Simulation summary

ordered Hg0.5Zn0.5Se0.5Te0.5 (Pmn21, #31), (100)-oriented surface, 8.5 Å thick by optPBE-vdW => electron affinity 4.37 eV
BaGeP2 (I-42d, #122), (110)-oriented surface, 20.3 Å thick by HSE => electron affinity 2.70 eV
Cu2SiSe3 (Cmc21, #36), (100)-oriented surface, 11.5 Å thick by r2SCAN+D4 => electron affinity 3.58 eV
K2HfH6 (P-62m), (10-10) surface, 16.3 Å film by HSE => electron affinity 0.58 eV
Ga5P4Sb (I-4), (100) surface, 17.6 Å film by GGA-PBEsol => electron affinity 3.72 eV
ordered HfS1.5Se0.5 (Pm, #6), nanosheet, 4-layer by r2SCAN+D3(BJ) => electron affinity 5.17 eV
beta-KBH4, (001)-oriented surface, 9.8 Å thick by HISS => electron affinity 0.60 eV
HfTiSnS6, V_S⁰ (site 1 of 2) in a sheet, 36-atom supercell by HISS+SOC => electron affinity 5.37 eV
NaCNS (Pnma, #62), (110)-oriented surface, 9.6 Å thick by r²SCAN => electron affinity 1.58 eV
Ga3Al2NP4, (010)-oriented slab, slab thickness of about 8 Å, indexed in the ordered cell, P atoms nearest the surface replaced with As by GGA-PBEsol => electron affinity 4.01 eV
SnO2 (Fd-3m, #227), (001)-oriented surface, 6.7 Å thick by r²SCAN => electron affinity 4.88 eV; vs experimental value: SnO2 (P42/mnm): electron affinity = 4.8 eV
GdCuGe (P63/mmc), (11-20) surface, 4.2 Å film by r²SCAN => electron affinity 3.79 eV
Hf2Pt2InSb (I-42d), (110) surface, 4.5 Å film by HSE => electron affinity 3.84 eV
Cu2ZnCl4 (I-42m, #121), (101)-oriented surface, 9.5 Å thick by GGA-PBEsol => electron affinity 3.89 eV
MgCoO3 (R-3, #148), (10-11)-oriented surface, 8.1 Å thick by r2SCAN+rVV10 => electron affinity 4.53 eV
ordered MoS0.5SeTe0.5, nanosheet by DFT-LDA (remark: doubtful) => electron affinity 3.87 eV
Mg2CdSe2Te (Cmc21, #36), (100)-oriented surface, 13.0 Å thick by HSEsol => electron affinity 3.45 eV
MgCdSTe (R3m), (11-20) surface, 8.6 Å film by AM05 => electron affinity 3.45 eV
LaSF (P-6m2), (11-20) surface, 8.2 Å film by HSE => electron affinity 2.99 eV
Mg2ZnS2Se (Cmc21), (110) surface, 12.0 Å film by HISS => electron affinity 2.99 eV
La2PdCuO6, (11-20)-oriented slab, thickness t ≈ 8 Å by HSE (remark: doubtful) => electron affinity 5.55 eV
VCl3 (P-31m, #162), nanosheet, 1L by r2SCAN+D3(BJ) => electron affinity 6.08 eV
ordered Cd0.2Hg0.8Se0.2Te0.8 (Imm2, #44), (010)-oriented surface, 4.6 Å thick by GGA-PBEsol => electron affinity 4.08 eV
HgGeS (P3m1, #156), (11-20)-oriented surface, 8.9 Å thick by r2SCAN+SOC => electron affinity 4.44 eV
Ag2GaBS4 (I-4, #82), (100)-oriented surface, 13.7 Å thick by GGA-PBEsol => electron affinity 4.76 eV
YFBr2 (P63/mmc), sheet, 1 layer by DFT-LDA => electron affinity 3.89 eV
LiAlSi2O6 (C2/c, #15), (001)-oriented surface, 4.9 Å thick by GGA-PBEsol => electron affinity 3.50 eV
CdHgZnS3 (P21, #4), (100)-oriented surface, 18.1 Å thick by HISS => electron affinity 4.17 eV
Li3YAs2, (10-10)-oriented slab, slab thickness of about 11 Å, indexed in the ordered cell, Li atoms nearest the surface replaced with Na by vdW-DF-cx => electron affinity 2.60 eV
Mg3Sn5O8 (Cmm2, #35), nanosheet, 2-layer by rev-vdW-DF2 (remark: doubtful) => electron affinity 3.54 eV
MgCd2STe2 (P3m1, #156), (11-20)-oriented surface, 4.4 Å thick by r²SCAN => electron affinity 3.30 eV
LiH2N, nanosheet by r²SCAN => electron affinity 1.11 eV